DFT results

Sn2GeSi5 (Cmm2) was studied in PET-OMAD-S (machine-learned potential), where its θ_D^el equals 338.8 K.
Within DFT-PBE, Cr₃PdSi₆ (C2/m) is found to have a ΔE_f of -0.07 eV atom⁻¹.
Au2CdGeSe4 (I-42m) was studied in DFT-PBE, where its mass density equals 6.869 g/cc, its mean nearest-neighbour (NN) spacing equals 2.530 Å, its a-axis length equals 6.016 Å, its c lattice constant equals 11.95 Å and its ⟨d_NN⟩ (Au site, 4-fold coordination) equals 2.615 Å.
Within HSEsol, ordered Hf₀.₅Zr₀.₂₅Ti₀.₂₅O₂ (Cmmm) (-1.2% (010) biaxial strain) is found to have a theoretical minimum vertical band gap of 4.331 eV.
Within DFT-PBEsol, In2Ga3AlN6 (Cm) is found to have a theoretical minimum vertical band gap of 1.024 eV.
Within PET-OMAD-S+D3(BJ) (machine-learned potential), In₂GaSb₃ (Imm2) is found to have a θ_D^el of 201.9 K.
BiAsCr2O6 (R3) was studied in DFT-PBE, where its m_e* equals 0.93 m₀.
Nb3Cr2N5 (C2/m) (+1.2% biaxial strain in the (100) plane) was studied in DFT-PBE, where its electronic density of states near the Fermi level (within about 0.2 eV) equals 0.503 states/eV per atom, its spin polarisation in the vicinity of the Fermi level equals 20.59 %, its largest local magnetic moment (spin contribution) equals 2.193 Bohr magnetons, its elastic strain energy equals 4.513 meV per atom and its average in-plane stress (σ_xx + σ_yy)/2 (tensile > 0) equals 5.691 GPa.
Within DFT (LDA), ordered Sc₀.₆Al₀.₄N (C2/m) (remark: doubtful: it includes the strain energy of another functional's geometry) is found to have a ΔE_f of -2.17 eV atom⁻¹.
Within DFT-PBEsol, Ga₃PAs₂ (P3m1) is found to have an a-axis length of 3.950 Å, a c lattice constant of 9.681 Å, a mass density of 4.949 g/cc and a mean nearest-neighbour (NN) spacing of 2.401 Å.
TaMoC₂ (P4/mmm) (fixed ZrTaC₂ cell) was studied in WC+SOC, where its theoretical band-gap energy equals 0.00 eV.
fluorite-type CoSi₂ (-1.5% (111) biaxial strain) was studied in DFT-r2SCAN, where its a-axis length equals 5.282 Å, its mass density equals 5.190 g/cc, its mean nearest-neighbour (NN) spacing equals 2.282 Å, its shortest Co–neighbor distance in the first coordination shell equals 2.282 Å, its maximum first-shell Co–neighbour separation r_max equals 2.304 Å and its lattice strain perpendicular to the (111) planes equals 1.231 %. As measured, unstrained CoSi2 (cubic, Fm-3m) has a = 5.364 Å and a density of 4.9 g/cm³ (298 K).
B2 NiMn (Pm-3m) (at a pressure of 8 GPa) was studied in revPBE, where its DOS at E_F equals 0.784 states/eV per atom, its Fermi velocity averaged over the Fermi surface equals 3.506 10⁵ m/s, its spin polarisation in the vicinity of the Fermi level equals -70.36 % and its largest local magnetic moment (spin contribution) equals 3.337 Bohr magnetons.
Within DFT-PBE, Lu₁₂Ni₂In₃ (I4/mmm) is found to have a largest local magnetic moment (spin contribution) of 0.000 Bohr magnetons.
Within DFT-PBE, ordered Mg₀.₄Zn₀.₆O (R3m) (-1.6% (0001) biaxial strain) is found to have an elastic strain energy of 5.069 meV per atom and an average in-plane stress (σ_xx + σ_yy)/2 (tensile > 0) of -3.980 GPa.
Within DFT-PBEsol, KSbO₂S (P4mm) is found to have a ΔE_f of -0.97 eV atom⁻¹.